Relaxed structures from a DFT study of a regular Si-O bond near the interface of SiO2 on GaN(1-100)

They can include metastable forms and reference structures, such as a clean host or a free molecule. Learned potentials proposed many of the starting structures, and made any amorphous part.

A reaction's end (FGa80H5N80O70Si35), relaxed in r2SCAN:
271
Lattice="12.7344 0 0 0 10.3688 0 -0.7418 0.9081 25.2844" pbc="T T T"
N 10.896 4.705 0.416
Ga 10.909 2.732 0.591
N 4.577 4.842 0.634
Ga 10.938 7.938 0.646
Ga 1.396 8.048 0.605
N 10.855 9.892 0.644
N 1.467 10.039 0.602
Ga 1.408 2.8 0.688
N 7.716 4.614 0.696
N 1.4 4.753 0.67
Ga 7.742 8.018 0.692
Ga 4.597 2.886 0.805
Ga 4.554 8.061 0.8
N 4.625 10.016 0.827
Ga 7.736 2.703 0.945
N 7.702 9.987 0.903
Ga 12.524 0.241 1.495
Ga 9.341 5.366 1.543
Ga 12.485 5.428 1.469
N 12.515 2.192 1.574
Ga 2.972 5.485 1.596
N 9.347 7.314 1.624
N 12.552 7.38 1.588
Ga 9.351 0.213 1.721
Ga 2.99 0.285 1.692
N 2.986 2.236 1.686
N 9.41 2.158 1.725
Ga 6.174 5.429 1.653
N 2.924 7.426 1.674
N 6.163 7.372 1.685
Ga 6.152 0.269 1.837
N 6.116 2.208 1.835
N 12.508 4.79 3.349
Ga 12.514 2.828 3.413
N 2.975 4.814 3.437
N 9.351 4.778 3.418
Ga 12.535 8.011 3.423
N 12.531 9.975 3.374
Ga 9.376 2.825 3.519
Ga 2.971 2.859 3.504
N 6.157 4.805 3.496
Ga 2.946 8.029 3.502
Ga 6.162 8.003 3.522
Ga 9.355 7.974 3.463
N 9.355 9.932 3.525
N 2.97 9.986 3.501
Ga 6.153 2.856 3.608
N 6.152 9.951 3.611
Ga 1.355 5.434 4.339
Ga 10.949 5.424 4.345
Ga 10.967 0.227 4.379
Ga 1.356 0.254 4.37
N 1.36 2.21 4.38
N 7.78 2.191 4.449
N 10.966 2.184 4.411
Ga 4.551 5.447 4.402
Ga 7.773 5.426 4.391
N 1.359 7.385 4.414
N 4.544 7.392 4.427
N 7.767 7.37 4.422
N 10.961 7.373 4.389
Ga 7.774 0.231 4.452
Ga 4.544 0.252 4.458
N 4.541 2.207 4.46
Ga 1.366 2.841 6.217
Ga 10.944 2.835 6.235
N 1.367 4.797 6.194
N 4.564 4.801 6.242
N 7.766 4.79 6.235
N 10.94 4.791 6.201
Ga 1.374 8.024 6.25
Ga 10.959 8.013 6.233
N 1.372 9.979 6.213
N 10.954 9.967 6.223
Ga 4.557 2.848 6.274
Ga 7.77 2.836 6.271
Ga 4.551 8.023 6.268
Ga 7.762 8.014 6.259
N 4.55 9.973 6.276
N 7.762 9.966 6.277
N 2.953 2.201 7.145
Ga 2.954 5.439 7.138
Ga 12.521 5.433 7.147
N 6.166 2.201 7.167
N 9.36 2.197 7.183
N 12.523 2.197 7.155
Ga 6.17 5.433 7.155
Ga 9.361 5.426 7.155
N -0.196 7.385 7.205
N 2.956 7.391 7.204
N 6.153 7.383 7.172
N 9.37 7.378 7.159
Ga -0.203 10.611 7.155
Ga 2.952 10.616 7.16
Ga 6.155 10.612 7.164
Ga 9.366 10.61 7.155
Ga -0.222 2.843 8.979
Ga 2.964 2.844 8.965
Ga 6.17 2.846 8.995
Ga 9.344 2.84 9.02
N -0.218 4.8 8.994
N 2.958 4.802 8.973
N 6.176 4.799 8.998
N 9.357 4.79 9.001
Ga 6.148 8.021 9.011
Ga 9.374 8.021 8.989
N -0.202 9.972 8.989
N 2.961 9.977 8.99
N 6.149 9.971 8.988
N 9.354 9.976 8.987
Ga -0.177 8.024 9.057
Ga 2.961 8.032 9.059
N 1.373 2.186 9.856
N 4.567 2.191 9.866
N 10.936 2.207 9.939
Ga 4.561 5.448 9.878
Ga 7.774 5.412 9.944
Ga 1.374 5.465 9.906
N 7.771 7.364 9.868
Ga 1.384 10.589 9.93
Ga 4.554 10.599 9.911
Ga 7.742 10.628 9.879
Ga 10.945 10.615 9.902
N 7.745 2.216 9.956
Ga 10.932 5.42 9.954
N 4.554 7.397 9.986
N 10.957 7.373 9.955
N 1.405 7.408 10.081
Ga 1.385 2.884 11.628
Ga 4.554 2.852 11.664
N 1.364 4.845 11.72
N 4.562 4.81 11.683
Ga 7.784 8.037 11.655
N 4.535 9.966 11.733
N 7.728 9.983 11.68
N 10.945 9.961 11.715
Ga 7.715 2.839 11.818
Ga 10.936 2.857 11.772
N 7.794 4.781 11.808
N 10.911 4.805 11.814
Ga 10.961 8.012 11.778
N 1.391 9.945 11.753
Ga 4.581 8.031 11.854
Ga 1.421 8.025 12.017
N 2.949 2.237 12.52
N -0.159 2.169 12.599
N 9.341 2.154 12.647
N 6.258 7.34 12.618
Ga 9.33 10.588 12.601
N 6.089 2.146 12.719
Ga -0.208 5.391 12.735
Ga 2.99 5.426 12.662
Ga 6.15 5.385 12.657
N 9.333 7.42 12.665
Ga -0.204 10.564 12.664
Ga 2.963 10.623 12.722
Ga 6.139 10.551 12.671
Ga 9.346 5.438 12.84
N -0.232 7.341 12.918
N 3.106 7.378 13.117
H 9.372 2.432 13.63
Si 0.033 2.734 14.238
Si 2.888 2.871 14.163
O 5.983 4.416 14.185
O 2.855 4.458 14.161
O 6.109 9.544 14.196
O -0.253 9.666 14.248
O 9.182 9.777 14.198
H 2.877 10.287 14.197
Si 5.754 2.842 14.325
O -0.172 4.342 14.263
Si 6.384 7.971 14.267
Si 9.236 8.181 14.273
Si 12.166 8.125 14.52
O 9.496 5.003 14.613
O 1.502 2.299 14.786
O 4.266 2.366 14.82
Si 3.639 7.492 14.908
O 7.843 7.601 14.9
O 11.622 1.914 15.015
O 5.218 7.086 14.955
O 10.63 7.753 14.954
O 6.666 2.142 15.421
H -0.236 4.938 15.711
O 3.695 8.933 15.691
O 0.242 7.511 15.755
O 2.86 6.457 15.869
Si 9.355 4.658 16.188
O 7.87 4.122 16.513
Si 11.313 2.184 16.581
O 10.295 3.407 16.601
F -0.386 5.15 16.634
Si 7.224 2.694 16.833
O 8.14 1.439 17.2
O 10.677 0.908 17.327
O -0.009 2.513 17.266
O 9.609 5.814 17.282
Si 3.913 9.184 17.3
Si 0.099 7.619 17.39
Si 2.81 6.45 17.507
O 0.355 9.211 17.63
O 2.788 10.29 17.672
O 1.293 6.701 17.988
O 3.707 7.718 17.973
O 5.302 9.673 18.002
O 6.217 2.973 18.05
Si 9.311 1.039 18.19
O 3.43 5.12 18.179
O 11.462 7.322 18.176
Si 1.439 9.985 18.524
Si 10.128 6.531 18.627
Si 0.431 2.465 18.817
O 8.997 10.01 18.85
O 1.629 3.478 19.016
O 8.93 7.49 19.143
O 0.869 0.96 19.18
O 9.439 2.232 19.28
Si 3.075 4.036 19.341
O 4.128 2.823 19.444
Si 5.718 2.568 19.526
Si 5.635 9.861 19.608
O 1.85 8.966 19.683
O 6.056 1.031 19.847
O 11.959 2.926 19.768
O 10.458 5.61 19.946
Si 8.538 8.867 19.867
O 6.921 8.964 20.07
Si 10.591 2.382 20.411
O 4.309 9.588 20.521
O 6.417 3.413 20.727
O 3.047 4.698 20.81
Si 2.927 8.782 20.848
O 3.343 7.248 20.946
O 10.863 0.894 20.951
O 8.165 5.344 21.152
O 5.452 5.779 21.218
O 9.416 9.059 21.238
Si 9.766 5.076 21.319
O 10.069 3.486 21.464
Si 6.695 4.782 21.534
Si 3.858 5.87 21.534
O 12.061 8.986 21.776
Si 10.703 9.894 21.794
O 2.067 9.17 22.151
O 10.349 5.747 22.713
Si 0.583 9.299 22.789
O 3.473 5.776 23.119
O 0.311 10.885 23.117
O 6.712 4.675 23.161
O 10.53 10.416 23.311
O 2.632 0.9 23.847
O 8.216 11.049 23.823
O 8.273 6.611 23.946
O 5.432 11.08 23.887
Si 9.88 6.463 24.098
O 5.629 6.814 24.121
Si 6.903 5.852 24.245
O 0.552 8.436 24.155
Si 9.752 1.037 24.282
Si 1.097 1.297 24.261
O 10.101 2.602 24.361
O 0.791 2.861 24.368
Si 4.038 6.62 24.365
O 10.447 7.923 24.366
Si 6.866 1.176 24.544
Si 4.035 1.309 24.501
O 4.083 2.905 24.546
O 3.478 8.102 24.517
H 7.042 8.728 24.468
O 6.959 2.749 24.666
H 0.691 5.999 24.988

A reaction's end (FGa80H5N80O70Si35), relaxed in r2SCAN:
271
Lattice="12.7344 0 0 0 10.3688 0 -0.7418 0.9081 25.2844" pbc="T T T"
N 10.897 4.715 0.41
Ga 10.909 2.742 0.593
N 4.575 4.85 0.629
Ga 1.394 8.053 0.602
N 10.853 9.901 0.65
N 1.466 10.044 0.597
Ga 1.408 2.804 0.686
N 7.715 4.62 0.698
N 1.399 4.757 0.667
Ga 10.935 7.948 0.653
Ga 7.742 8.026 0.692
Ga 4.596 2.892 0.802
Ga 4.552 8.07 0.805
N 4.625 10.023 0.826
Ga 7.736 2.708 0.945
N 7.701 9.995 0.902
Ga 12.524 0.247 1.496
Ga 9.341 5.371 1.544
Ga 12.484 5.433 1.468
N 12.515 2.197 1.572
Ga 2.97 5.488 1.595
N 9.344 7.319 1.625
N 12.551 7.384 1.586
Ga 9.349 0.22 1.725
Ga 2.988 0.29 1.691
N 2.986 2.24 1.683
N 9.409 2.165 1.725
Ga 6.172 5.434 1.654
N 2.921 7.43 1.671
N 6.163 7.378 1.683
Ga 6.151 0.274 1.837
N 6.115 2.213 1.832
N 12.508 4.79 3.346
Ga 12.514 2.828 3.414
N 2.974 4.814 3.433
N 9.351 4.779 3.416
Ga 12.535 8.012 3.422
N 12.532 9.976 3.372
Ga 9.376 2.827 3.521
Ga 2.97 2.859 3.503
N 6.156 4.806 3.493
Ga 2.943 8.03 3.5
Ga 6.162 8.004 3.522
Ga 9.354 7.975 3.464
N 9.354 9.932 3.525
N 2.969 9.986 3.498
Ga 6.152 2.857 3.607
N 6.152 9.953 3.609
Ga 1.355 5.431 4.338
Ga 10.95 5.422 4.344
Ga 10.967 0.225 4.379
Ga 1.356 0.252 4.37
N 1.36 2.208 4.378
N 7.779 2.189 4.446
N 10.966 2.182 4.409
Ga 4.55 5.446 4.401
Ga 7.772 5.425 4.389
N 1.358 7.382 4.41
N 4.542 7.39 4.421
N 7.766 7.368 4.418
N 10.961 7.371 4.385
Ga 7.773 0.23 4.453
Ga 4.543 0.25 4.457
N 4.54 2.204 4.457
Ga 1.366 2.835 6.217
Ga 10.945 2.828 6.236
N 1.367 4.79 6.189
N 4.562 4.794 6.237
N 7.766 4.783 6.23
N 10.941 4.784 6.196
Ga 1.374 8.017 6.246
Ga 10.96 8.007 6.23
N 1.371 9.973 6.21
N 10.955 9.961 6.22
Ga 4.556 2.841 6.274
Ga 7.771 2.83 6.27
Ga 4.549 8.016 6.264
Ga 7.762 8.008 6.257
N 4.548 9.966 6.272
N 7.762 9.959 6.275
N 2.953 2.192 7.145
Ga 2.954 5.429 7.137
Ga 6.168 5.424 7.15
Ga 12.522 5.423 7.145
N -0.211 2.188 7.155
N 6.166 2.192 7.163
N 9.361 2.188 7.181
Ga 9.361 5.417 7.151
N -0.195 7.375 7.198
N 2.955 7.381 7.197
N 6.151 7.374 7.163
N 9.37 7.369 7.151
Ga -0.203 10.602 7.156
Ga 2.95 10.607 7.161
Ga 6.153 10.603 7.161
Ga 9.368 10.601 7.155
Ga -0.22 2.829 8.981
Ga 2.963 2.83 8.968
Ga 6.17 2.832 8.992
Ga 9.348 2.826 9.02
N -0.215 4.785 8.987
N 2.958 4.787 8.97
N 6.174 4.785 8.99
N 9.358 4.776 8.993
Ga 6.145 8.007 9.003
Ga 9.376 8.008 8.983
N -0.201 9.959 8.988
N 2.958 9.963 8.989
N 6.147 9.957 8.982
N 9.359 9.963 8.986
Ga -0.174 8.01 9.051
Ga 2.958 8.018 9.053
N 1.373 2.169 9.861
N 4.569 2.175 9.864
N 10.938 2.191 9.94
Ga 1.374 5.447 9.908
Ga 4.562 5.43 9.876
Ga 7.773 5.395 9.933
Ga 10.935 5.403 9.947
N 7.769 7.347 9.85
N 10.961 7.357 9.94
Ga 1.382 10.573 9.936
Ga 4.553 10.584 9.906
Ga 7.743 10.613 9.87
Ga 10.949 10.601 9.908
N 7.746 2.2 9.95
N 4.55 7.38 9.973
N 1.404 7.392 10.077
Ga 1.382 2.861 11.638
Ga 7.777 8.015 11.638
Ga 4.557 2.831 11.665
N 1.367 4.823 11.718
N 4.566 4.788 11.68
N 4.531 9.946 11.726
N 10.953 9.944 11.723
N 7.728 9.961 11.666
Ga 7.72 2.817 11.813
Ga 10.945 2.836 11.778
N 7.792 4.76 11.793
N 10.914 4.782 11.799
Ga 4.573 8.01 11.838
Ga 10.969 7.995 11.761
N 1.388 9.924 11.759
Ga 1.417 8.004 12.014
N 2.954 2.216 12.523
N -0.159 2.138 12.617
N 9.343 2.128 12.646
N 6.243 7.315 12.59
N 9.339 7.404 12.624
Ga 9.328 10.56 12.595
N 6.097 2.116 12.722
Ga -0.21 5.361 12.749
Ga 2.988 5.404 12.656
Ga 6.152 5.36 12.653
Ga -0.2 10.538 12.692
Ga 6.14 10.52 12.659
Ga 2.963 10.604 12.72
Ga 9.348 5.427 12.803
N -0.235 7.314 12.904
N 3.1 7.36 13.108
H 9.372 2.41 13.628
Si 0.043 2.756 14.247
Si 2.902 2.854 14.165
O 2.901 4.441 14.161
O 6.016 4.379 14.185
Si 6.382 7.93 14.245
Si 9.218 8.139 14.243
O 6.12 9.507 14.181
O 9.144 9.737 14.187
H 2.882 10.269 14.196
Si 5.767 2.81 14.327
O -0.179 4.339 14.256
O -0.238 9.611 14.27
Si 12.151 8.066 14.51
O 9.482 5.004 14.577
O 1.514 2.295 14.788
O 4.28 2.337 14.823
O 7.84 7.475 14.802
O 5.21 7.052 14.935
Si 3.638 7.475 14.89
O 10.609 7.724 14.932
O 11.656 1.929 15.065
O 6.672 2.109 15.443
O 3.706 8.915 15.681
O 0.176 7.388 15.756
O 2.851 6.45 15.857
Si 9.363 4.712 16.154
O 7.912 4.102 16.495
Si 11.377 2.308 16.607
O 10.396 3.558 16.618
H 7.656 10.148 16.611
F 7.637 9.218 16.709
Si 7.264 2.687 16.827
O 8.221 1.43 17.172
O 9.57 5.888 17.24
O 0.039 2.727 17.285
Si 3.881 9.185 17.288
O 10.771 1.049 17.414
Si 0.09 7.593 17.375
Si 2.787 6.431 17.49
O 0.362 9.175 17.588
O 2.752 10.304 17.62
O 1.245 6.607 17.946
O 3.633 7.728 17.972
O 5.236 9.698 18.031
O 6.301 2.95 18.075
Si 9.379 1.108 18.235
O 3.419 5.112 18.174
O 11.469 7.277 18.168
Si 1.416 9.997 18.481
Si 10.097 6.554 18.611
Si 0.43 2.514 18.838
O 9.084 10.091 18.921
O 0.8 0.971 19.091
O 1.644 3.476 19.142
O 8.942 7.547 19.138
O 9.418 2.321 19.304
O 4.149 2.809 19.375
Si 3.107 4.033 19.352
Si 5.734 2.573 19.533
Si 5.617 9.871 19.621
O 1.836 9.014 19.668
O 11.953 2.947 19.794
O 6.05 1.039 19.879
O 10.417 5.611 19.918
Si 8.549 8.917 19.869
O 6.931 9 20.044
Si 10.579 2.425 20.441
O 4.307 9.573 20.549
O 6.378 3.458 20.732
O 3.153 4.67 20.826
Si 2.906 8.784 20.835
O 3.286 7.234 20.895
O 10.825 0.928 20.965
O 8.156 5.369 21.159
O 5.478 5.867 21.228
Si 9.756 5.11 21.32
O 9.4 9.076 21.262
O 10.071 3.526 21.498
Si 6.683 4.823 21.541
Si 3.878 5.905 21.529
O 12.049 9.012 21.765
Si 10.69 9.918 21.803
O 2.051 9.158 22.143
O 10.353 5.796 22.697
Si 0.571 9.309 22.784
O 3.479 5.816 23.107
O 0.317 10.899 23.106
O 6.689 4.691 23.163
O 10.54 10.433 23.323
O 2.635 0.902 23.843
O 8.219 11.058 23.823
O 8.27 6.611 23.942
O 5.434 11.088 23.886
Si 9.877 6.482 24.097
O 5.631 6.835 24.134
O 0.536 8.447 24.149
Si 9.751 1.048 24.29
Si 1.1 1.303 24.258
Si 6.897 5.863 24.252
O 10.1 2.612 24.364
O 0.796 2.868 24.365
Si 4.038 6.64 24.368
O 10.435 7.943 24.368
Si 6.867 1.185 24.544
Si 4.035 1.315 24.5
O 4.081 2.911 24.543
O 3.475 8.121 24.517
H 7.053 8.74 24.468
O 6.962 2.758 24.663
H 0.69 6.002 24.985

A reaction's end (FGa80H5N80O70Si35), relaxed in r2SCAN:
271
Lattice="12.7344 0 0 0 10.3688 0 -0.7418 0.9081 25.2844" pbc="T T T"
N 10.899 4.704 0.394
Ga 10.911 2.73 0.581
N 4.579 4.846 0.634
Ga 10.938 7.935 0.641
Ga 1.397 8.048 0.616
N 10.859 9.889 0.633
N 1.471 10.038 0.601
Ga 1.409 2.8 0.683
N 7.717 4.615 0.691
N 1.402 4.753 0.666
Ga 7.744 8.019 0.69
Ga 4.6 2.889 0.805
Ga 4.555 8.067 0.808
N 4.629 10.021 0.826
Ga 7.739 2.703 0.943
N 7.705 9.988 0.897
Ga 12.524 0.242 1.492
Ga 9.344 5.365 1.536
Ga 12.485 5.426 1.463
N 12.515 2.193 1.568
Ga 2.971 5.486 1.598
N 9.348 7.314 1.62
N 12.549 7.378 1.586
Ga 9.355 0.214 1.716
Ga 2.992 0.288 1.693
N 2.987 2.239 1.681
N 9.414 2.159 1.719
Ga 6.177 5.432 1.655
N 2.925 7.428 1.677
N 6.166 7.375 1.684
Ga 6.157 0.271 1.835
N 6.12 2.211 1.832
N 12.505 4.791 3.343
Ga 12.512 2.829 3.41
N 2.971 4.816 3.435
N 9.351 4.779 3.411
Ga 12.531 8.012 3.422
N 12.529 9.977 3.369
Ga 9.377 2.827 3.516
Ga 2.969 2.861 3.502
N 6.155 4.808 3.494
Ga 2.943 8.032 3.505
Ga 6.162 8.005 3.524
Ga 9.354 7.974 3.461
N 9.356 9.933 3.518
N 2.97 9.989 3.498
Ga 6.154 2.858 3.607
N 6.155 9.954 3.607
Ga 1.35 5.436 4.339
Ga 10.947 5.425 4.343
Ga 10.965 0.229 4.377
Ga 1.353 0.257 4.367
N 1.358 2.213 4.376
N 7.781 2.193 4.445
N 10.965 2.186 4.409
Ga 7.773 5.428 4.388
Ga 4.547 5.45 4.401
N 1.355 7.388 4.412
N 4.542 7.395 4.423
N 7.767 7.372 4.419
N 10.958 7.374 4.388
Ga 7.777 0.233 4.451
Ga 4.546 0.256 4.453
N 4.54 2.21 4.455
Ga 1.361 2.846 6.216
Ga 10.942 2.837 6.235
N 1.359 4.801 6.191
N 4.553 4.805 6.239
N 7.762 4.792 6.231
N 10.937 4.793 6.197
Ga 10.956 8.015 6.234
N 1.367 9.984 6.207
N 10.951 9.97 6.219
Ga 7.77 2.838 6.27
Ga 4.552 2.852 6.271
Ga 1.366 8.027 6.251
Ga 4.541 8.027 6.266
Ga 7.759 8.016 6.258
N 4.552 9.977 6.266
N 7.764 9.968 6.275
N 2.949 2.208 7.142
Ga 2.943 5.445 7.141
Ga 6.161 5.436 7.146
Ga 2.952 10.621 7.147
N 6.163 2.204 7.16
N 9.359 2.199 7.183
N 12.519 2.202 7.156
Ga 9.358 5.428 7.153
Ga 12.515 5.438 7.152
N -0.203 7.389 7.207
N 2.947 7.396 7.202
N 6.144 7.386 7.162
N 9.365 7.38 7.158
Ga -0.207 10.615 7.153
Ga 6.155 10.615 7.159
Ga 9.367 10.611 7.16
Ga 6.163 2.848 8.989
Ga 9.345 2.84 9.023
Ga -0.226 2.851 8.983
Ga 2.955 2.857 8.965
N -0.228 4.806 8.996
N 2.938 4.813 8.976
N 6.159 4.801 8.986
N 9.351 4.79 8.997
Ga 6.129 8.025 8.998
Ga 9.371 8.021 8.991
N -0.203 9.978 8.984
N 2.968 9.983 8.967
N 6.152 9.975 8.982
N 9.359 9.976 8.996
Ga -0.181 8.027 9.067
Ga 2.934 8.038 9.066
N 7.751 7.363 9.845
N 1.369 2.203 9.861
N 4.562 2.199 9.862
N 7.74 2.212 9.948
N 10.934 2.206 9.946
Ga 7.759 5.409 9.922
Ga 1.353 5.484 9.929
Ga 4.545 5.455 9.87
Ga 1.395 10.605 9.903
Ga 4.552 10.606 9.896
Ga 7.744 10.628 9.878
Ga 10.954 10.614 9.915
Ga 10.926 5.423 9.961
N 4.536 7.404 9.976
N 10.947 7.377 9.96
N 1.385 7.423 10.101
Ga 1.374 2.907 11.639
Ga 7.744 8.037 11.621
Ga 4.546 2.865 11.659
N 4.539 4.823 11.676
N 1.328 4.868 11.745
N 1.434 9.968 11.7
N 4.544 9.974 11.714
N 7.734 9.983 11.688
N 10.972 9.96 11.74
Ga 7.71 2.826 11.809
Ga 10.944 2.853 11.785
N 7.761 4.767 11.776
N 10.901 4.796 11.815
Ga 4.537 8.041 11.839
Ga 10.972 8 11.796
Ga 1.347 8.066 12.103
N 2.949 2.257 12.522
N -0.157 2.168 12.612
Ga 6.129 5.388 12.634
N 6.22 7.346 12.598
N 9.285 7.373 12.604
Ga -0.141 10.578 12.64
Ga 9.346 10.568 12.604
N 9.335 2.136 12.654
N 6.086 2.154 12.724
Ga 2.959 5.442 12.66
Ga 2.97 10.64 12.703
Ga 6.129 10.559 12.661
Ga -0.246 5.433 12.814
Ga 9.318 5.392 12.784
N -0.314 7.383 12.99
N 3.071 7.396 13.13
H 9.355 2.434 13.632
O 0.243 9.594 14.123
Si 2.902 2.888 14.167
O 5.995 4.443 14.18
O 2.893 4.476 14.165
Si 6.327 7.967 14.241
Si 9.149 8.065 14.193
O 6.119 9.55 14.193
O 9.3 9.643 14.167
H 2.979 10.312 14.18
Si 0.034 2.763 14.251
Si 5.766 2.87 14.324
O -0.237 4.338 14.279
O 9.33 4.9 14.564
Si 12.156 8.344 14.749
O 1.514 2.327 14.786
O 4.287 2.384 14.829
O 5.175 7.09 14.948
O 10.49 7.345 14.877
Si 3.595 7.496 14.907
O 7.777 7.555 14.882
O 11.662 1.893 15.059
O 6.723 2.22 15.419
O 3.672 8.926 15.72
H 10.386 6.996 15.796
O 0.122 7.331 15.814
F 11.328 9.288 15.803
O 2.835 6.458 15.883
Si 9.34 4.658 16.152
Si 11.38 2.274 16.601
O 10.382 3.52 16.599
O 7.91 4.165 16.689
Si 7.26 2.703 16.858
O 8.243 1.475 17.148
O 9.742 5.951 17.097
O 0.045 2.726 17.256
Si 3.918 9.163 17.322
Si 0.138 7.586 17.431
O 10.786 1.055 17.466
Si 2.797 6.407 17.516
O 0.509 9.144 17.608
O 2.862 10.328 17.723
O 1.258 6.558 17.994
O 3.63 7.711 18.004
O 5.325 9.596 18.03
O 6.23 2.893 18.064
Si 9.352 1.071 18.211
O 3.443 5.086 18.189
O 11.505 7.318 18.245
Si 1.492 10.013 18.527
Si 10.139 6.536 18.595
Si 0.425 2.518 18.811
O 9.028 10.004 18.791
O 0.826 0.986 19.078
O 1.617 3.501 19.139
O 8.93 7.485 19.079
O 9.366 2.219 19.357
O 4.111 2.759 19.404
Si 3.098 4.008 19.364
Si 5.701 2.526 19.537
Si 5.654 9.818 19.631
O 11.916 2.936 19.734
O 1.853 9.046 19.74
Si 8.573 8.87 19.826
O 6.046 0.996 19.879
O 10.397 5.548 19.871
O 6.967 8.954 20.072
Si 10.579 2.377 20.425
O 4.349 9.516 20.564
O 6.353 3.422 20.727
O 3.147 4.639 20.841
O 10.9 0.89 20.94
O 3.276 7.201 20.902
Si 2.936 8.76 20.877
O 8.151 5.317 21.134
O 5.474 5.839 21.224
O 9.47 9.043 21.182
Si 9.751 5.065 21.299
O 10.087 3.488 21.486
Si 6.674 4.786 21.532
Si 3.875 5.876 21.538
O 12.089 8.974 21.777
Si 10.736 9.888 21.781
O 2.096 9.127 22.199
O 10.343 5.779 22.665
Si 0.601 9.278 22.808
O 3.478 5.798 23.117
O 0.325 10.867 23.12
O 6.69 4.673 23.156
O 10.529 10.414 23.29
O 2.638 0.907 23.842
O 8.218 11.047 23.813
O 8.27 6.594 23.921
O 5.436 11.086 23.883
Si 9.877 6.466 24.077
O 5.632 6.821 24.122
Si 6.898 5.849 24.242
O 0.543 8.418 24.171
Si 9.755 1.032 24.272
Si 1.102 1.294 24.262
O 10.106 2.596 24.351
O 0.788 2.857 24.362
Si 4.042 6.63 24.372
O 10.434 7.928 24.351
Si 6.871 1.178 24.54
Si 4.04 1.315 24.501
O 4.089 2.91 24.544
O 3.484 8.113 24.523
H 7.05 8.726 24.466
O 6.972 2.751 24.661
H 0.694 6.004 24.986
